Calculations on ζ′-Ag2Ga with MS2 yield a total magnetic moment per atom of 0.00 Bohr magnetons per atom.